Calculated properties

HfCl4 adsorbed on a full inhibitor layer of butanoic acid (bound by nPrCOOH + NH2* → C4H7O2* + NH3; 4.3 per nm²) on amorphous Si3N4 with 4.3 NH2 and 4.3 NH per nm² (1.16 nm² cell) was studied in HSE06-D3(BJ)//r²SCAN+rVV10 (remark: not checked against measurements; one patch of a glass that a learned potential made; the slab has a lower form), where its adsorption energy for molecular (undissociated) adsorption, negative if favorable equals -1.33 eV.
Within DFT (r2SCAN), V_O with 2 added H near the a-HfO₂/a-In₂O₃ interface (z = 0.0 Å into amorphous HfO₂, with z = 0 at interface 1) (remark: one site in one model; one charge is only metastable; the glass itself may hold the carrier; the passivant doesn't stay bonded at the defect; a nearby site is lower; a lower state of another sort isn't counted; its depth differs with its charge; the same calculation in HSE06 missed its lab check) is found to have a trap energy E_T − E_V for the +4/+2 transition, with respect to the a-In₂O₃ valence band of 1.69 eV.
C(O) in low quartz (silica) (charge -1, spin 1/2, about C1 symmetry, nucleus: O with 2 Si at 1.59 to 1.65 Å, 2.82 Å from the atom with the most spin) was studied in hybrid DFT (HSE06), where its a_iso(¹⁷O) equals -15.6 MHz, its anisotropic ¹⁷O hyperfine coupling constant b (A∥ = a + 2b) equals -3.49 MHz, its quadrupolar coupling constant χ of oxygen-17 equals -5.04 MHz, its EFG asymmetry parameter η equals 0.29, its Voronoi spin population of the atom equals 0.023 electrons and its s-orbital spin population in the atom's PAW sphere equals 0.002 electrons.
the aqueous equilibrium [WO(C6H4O2)(OH)2(H2O)] ⇌ [WO2(C6H4O2)(OH)(H2O)]⁻ + H⁺ (ligand, in any protonation state: catecholate) was studied in DLPNO-CCSD(T)/CBS//B3LYP-D4 plus ωB97M-V/SMD solvation with no outer waters and a literature proton hydration energy (remark: the same calculation in ωB97M-V/SMD missed its lab check; the method's mean absolute error on like measurements is 4.4 log units), where its negative base-10 logarithm of the acid dissociation constant at 25 °C equals -1.1.
The reaction Al* + F* + HNMe2(g) → Al(NMe2)* + HF(g) at a top Al atom (originally bonded to 5 F) on (01-12) surface of α-AlF₃ at its pentacoordinate site (surface area of 1.92 nm² per cell) was studied in r²SCAN+rVV10 (remark: not checked against measurements; a state may be metastable), where its reaction energy for uptake of the ligand equals 1.22 eV.
Within DFT (r2SCAN), an In atom (neighbours O at 2.15, 2.17, 2.17, 2.19, 2.19 and 2.23 Å; nearest metal In at 3.19 Å; 2.63 Å from the defect) at interstitial H (charge +1; as a hydroxyl; nearest metals In at 2.6 Å, In at 2.6 Å, Ga at 2.8 Å, In at 2.8 Å and In at 3.2 Å) in amorphous InGaO_x (In/Ga = 3/1) (remark: such values missed their lab check, which had only other elements; a learned potential made the glass; includes a lasting rearrangement of the glass) is found to have a QCC C_Q for In-115 of 148 MHz and an EFG asymmetry parameter η of 0.46.
Within r²SCAN+rVV10//rev-vdW-DF2, CHCHCHCCHC_ads on rhodium (111) (remark: the same calculation in rev-vdW-DF2 missed its lab check; the slab's lower magnetic state isn't used) is found to have a ΔE_f [CH₄(g)/H₂(g) reference] of 6.41 eV.
A Zn atom (bonded to 4 O and 1 H; to 4 O without the defect; 1.79 Å from the defect) at an O vacancy holding two H (charge +2; as one H on metal and a hydroxyl; the missing O was bonded to 4 Zn; nearest metals Zn at 2.0 Å, Zn at 2.3 Å, Zn at 2.3 Å, Zn at 2.3 Å and Zn at 3.5 Å) in amorphous In-Ga-Zn oxide (In:Ga:Zn = 1:1:4) was studied in LAK on r²SCAN geometries (remark: such values missed their lab check; a learned potential made the glass), where its zinc-67 quadrupolar coupling C_Q equals 14.5 MHz.